Calculated properties

With r2SCAN+U shifted to the HSE06 gap, we obtain for monoclinic Na2NiCoF6 (space group P21/c) an onset of direct absorption at 1 per μm of 6.37 eV, a theoretical onset above band gap of 1.26 eV, an onset of direct absorption at 10 per μm of 6.57 eV, a direct absorption at 589 nm of 0.00 per μm and an efficiency of an ideal solar cell 0.5 μm thick by direct absorption of 0.0 %.